Calculated properties

zinc blende ZnS (space group F$\bar{4}$3m), Al-H pair (Al$_{\mathrm{Zn}}$–H$_{\mathrm{i}}$), charge 0, C3v symmetry, atom: the defect's H, with 1 Al as neighbours; r2SCAN meta-GGA; Einstein wavenumber ν̃_E in the stiffest direction with the remaining atoms held fixed: 1643 cm-1; single-atom vibrational frequency along the axis of intermediate stiffness with all other atoms frozen: 894 cm-1; lowest vibrational wavenumber from the single-atom partial Hessian (all other atoms frozen): 892 cm-1
bare α-Al2O3(1-102), ordered monolayer of the alcohol C18H38O (R-OH → RO* + H*, R = octadecyl, H* on a surface anion); optB88-vdW on rev-vdW-DF2 geometries (remark: this kind of calculation missed its lab check); surface coverage giving the lowest energy per molecule, out of 2.74 and 4.11: 4.11 molecules/nm²
MgZnSe$_2$ (space group P$\bar{4}$m2), Ti at an interstitial site (Ti$_{\mathrm{i}}$), atomically ordered alloy; r2SCAN+rVV10 with HSE06 band edges (remark: a lower state may be missing); zero-phonon line for hole capture in charge state +1: 1.70 eV; relaxation energy E$_{rel}$ (hole capture, initial charge +1): 0.41 eV; mean phonon energy ħω for hole capture at q = +1: 24 meV; lower-bound estimate of the Huang–Rhys parameter S for hole trapping in charge state +1: 17.3; classical barrier ΔE$_b$ for non-radiative hole capture in the +1 charge state: 1.00 eV; emission bandwidth at 300 K for hole capture by a center of charge +1: 0.36 eV
non-crystalline In-Zn oxide of metal composition In:Zn = 1:1, O atom (bonded to 3 In and 1 Zn; 2.58 Å from the defect) at an O vacancy with one H 2.2 Å away (charge -1; as H on metal; the missing O was bonded to 2 In and 1 Zn; the metals nearest to the vacant site are In at 1.6 Å, In at 1.8 Å, Zn at 2.3 Å, In at 3.2 Å and In at 3.3 Å); r2SCAN meta-GGA (remark: such values missed their lab check; a learned potential made the glass; the structure isn't a minimum in HSE06; it may ionize in a larger cell; metals trap two of the electrons, and in HSE06 such forms are almost never as stable as charge +1); ¹⁷O quadrupolar coupling constant C_Q: -1.35 MHz; asymmetry parameter η of the electric field gradient tensor: 0.69